With r²SCAN+rVV10, we obtain for F5 K1 Ni1 V1 (C2/m) a largest atomic moment of 2.16 μB, a magnetisation of 0.00 T and a lead of parallel spins over the best other order of -31 meV per magnetic atom. Calculations on Cr1 O1 (I4/mmm) with r²SCAN yield a largest atomic moment of 3.14 μB, a magnetisation of 0.00 T, a size of the spin polarisation at Fermi level of 0.0 % and a lead of parallel spins over the best other order of -210 meV per magnetic atom. Calculations on Ca1 Co1 N2 Sr1 (C2/m) with r²SCAN yield a largest atomic moment of 1.63 μB, a magnetisation of 0.00 T and a lead of parallel spins over the best other order of -177 meV per magnetic atom. Calculations on Co2 K1 O3 (P21) with r²SCAN+U+rVV10 yield a largest atomic moment of 2.70 μB, a magnetisation of 0.00 T and a lead of parallel spins over the best other order of -148.1 meV per magnetic atom. Calculations on ZnVF4 (I41md) with r²SCAN yield a largest atomic moment of 2.25 μB, a magnetisation of 0.00 T and a lead of parallel spins over the best other order of -2 meV per magnetic atom. With r²SCAN, we obtain for Ir2 Mn6 N1 (I4/mmm) (remark: the magnetic order is undecided) a largest atomic moment of 3.85 μB, a magnetisation of 0.06 T, a size of the spin polarisation at Fermi level of 31 % and a lead of parallel spins over the best other order of -311.6 meV per magnetic atom. Calculations on V5Fe2B12 (Immm) with GGA-PBE yield a largest atomic moment of 0.95 μB, a magnetisation of 0.15 T, a size of the spin polarisation at Fermi level of 21 % and a lead of parallel spins over the best other order of 1 meV per magnetic atom. Calculations on Cl2 Cr1 Ga2 S2 (Cm) with r²SCAN yield a largest atomic moment of 3.43 μB, a magnetisation of 0.00 T and a lead of parallel spins over the best other order of -33 meV per magnetic atom.